low-density non-crystalline InGaZnO4 (mass density 5.24 g/cm³), In atom (bonded to 5 O; 3.56 Å from the defect) at an O vacancy holding one H (charge -1; as H on metal; the missing O was bonded to 2 In and 1 Zn; nearest metals In at 1.6 Å, In at 1.8 Å, Zn at 2.2 Å, Zn at 2.6 Å and In at 3.4 Å) by LAK on r2SCAN geometries (remark: such values missed their lab check, which had only other elements; a learned potential made the glass; metals trap two of the electrons, and in HSE06 such forms are almost never as stable as charge +1) -> quadrupole coupling C_Q of ¹¹⁵In -394 MHz